First-principles data

[LDA] CaB₂F₈ (P3̄m1, No. 164): calculated smallest direct gap = 7.690 eV